Calculated properties

trigonal SiO2 (space group P3121, #152), α-quartz structure, in uniaxial strain normal to (0001), lateral lattice held by r2SCAN (remark: not checked against measurements; another distortion may set in much earlier; the crystal gives way abruptly) => ideal strength with lateral strains fixed at zero (first peak in true stress) 62.6 GPa, ε_eng at peak tensile stress 42.8 %
a-InGaZnO4, O atom (of a hydroxyl; neighbours Ga at 1.89 Å (which has 4 O), Zn at 2.14 Å (4 O), Zn at 2.43 Å (4 O); H at 0.980 Å; 0.98 Å from the defect) at interstitial H (charge -1; as a hydroxyl; nearest metals Ga at 2.3 Å, Ga at 2.4 Å, Ga at 2.7 Å, Zn at 2.7 Å and Zn at 2.7 Å) by r2SCAN (remark: not checked against measurements; a learned potential made the glass; the structure isn't a minimum in HSE06; it may ionize in a larger cell; metals trap two of the electrons, and in HSE06 such forms are almost never as stable as charge +1; includes a lasting rearrangement of the glass; without the cell's charged background, about 0.2 eV higher per unit of positive charge; with the core hole its sign may differ) => ΔE_B(O 1s, initial state) with respect to the pristine-film O average 0.96 eV, O 1s binding energy shift without final-state effects, relative to the same atom in the absence of the defect 1.02 eV
MoCl5 adsorbed on Si(100)-(2×1) with one NH2 and one H per dimer, all NH2 on the same side of the row, coverage 0.85 per nm², intact by rev-vdW-DF2//r²SCAN+rVV10 (remark: not checked against measurements; partly dissociated, with a bond stretched by over 18%; a bond of the surface opens) => adsorption energy (negative if bound) -1.42 eV
Y-substituted polar orthorhombic ZrO2 with Y on 6.25% of cation sites and 1.56% of the O sites vacant to compensate it, (111) film at -1% biaxial strain, one quasi-random Zr30Y2O63 cell, single domain, axis 1 the long one and 3 along the polarization as counted from fluorite by LDA (remark: not checked against measurements) => 33 component of the piezoelectric stress tensor e -1.85 C/m², 31 component of the piezoelectric stress tensor e -0.53 C/m², 32 component of the piezoelectric stress tensor e -1.69 C/m², 15 component of the piezoelectric stress tensor e -0.04 C/m², 24 component of the piezoelectric stress tensor e 0.80 C/m²
a free-standing (100) film of 6 cation layers cut from monoclinic (P21/c) HfO2, with 1 × (O replaced by NH) on each face per 27 Å² cell by LDA on r²SCAN+rVV10 geometries (remark: not checked against measurements) => surface energy σ (mean of both faces, relative to the crystal and free NH3 and H2O at 0 K) 2.57 J/m2, E_form referenced to monoclinic P21/c bulk and free molecular NH3 and H2O at 0 K 726.2 meV per cation, substitution energy relative to the clean slab, per O replaced by NH, with NH3 as reactant and H2O as by-product (negative if exothermic) 0.902 eV
β-Si3N4 (space group P63/m, #176), selenium dopant on a nitrogen site (SeN), on the N site with 3 Si neighbours at a mean 1.74 Å, net spin 0 μB at charge +1 and 1 μB at charge 0, in a metastable form at charge 0 by HISS (remark: one charge is never the lowest (negative U); such barriers missed their lab check, and real ones can be far lower) => E_b,p (classical, CC diagram, q = 0 before capture) 1.85 eV
reaction MoO(Cp)* → Mo(Cp)* + O* on Mo(111) by rev-vdW-DF2 => Mo-O bond length in the transition state (breaking bond) 2.89 Å, magnitude of the imaginary vibrational wavenumber at the saddle point, slab kept rigid 140 cm⁻¹, net Bader charge of the adsorbate at the transition state -0.99 e, zero-point energy correction to the forward activation energy 0.09 eV
gas-phase reaction Sb(OiPr)3 + NH3 → Sb(NH2)(OiPr)2 + iPrOH by transition-state theory on r²SCAN-D4//PBE0-D3(BJ) (remark: not checked against measurements; the barrier from the reactants' complex may be much higher) => lg(k′/s⁻¹) at 200 °C and 100 Pa coreactant partial pressure, pseudo-first-order -3.1, lg(k′/s⁻¹) at 300 °C and 100 Pa coreactant partial pressure, pseudo-first-order -2.2, lg(k′/s⁻¹) at 400 °C and 100 Pa coreactant partial pressure, pseudo-first-order -1.6
clean (111) facet of Cu, inhibitor layer of benzotriazole (bound by benzotriazole → C6H4N3* + ½ H2), 1.48 nm² cell by RPBE//r²SCAN+rVV10 (remark: r2SCAN+rVV10 missed its lab check on layers' densities and losses) => stepwise reaction energy per added molecule for a coverage increase from 0 to 0.7 molecules/nm² 0.30 eV, stepwise reaction energy per added molecule for a coverage increase from 0.7 to 1.3 molecules/nm² 0.36 eV, stepwise reaction energy per added molecule for a coverage increase from 1.3 to 2 molecules/nm² 0.49 eV, stepwise reaction energy per added molecule for a coverage increase from 2 to 2.7 molecules/nm² 0.56 eV, stepwise reaction energy per added molecule for a coverage increase from 2.7 to 3.4 molecules/nm² 0.46 eV, stepwise reaction energy per added molecule for a coverage increase from 3.4 to 4 molecules/nm² 0.93 eV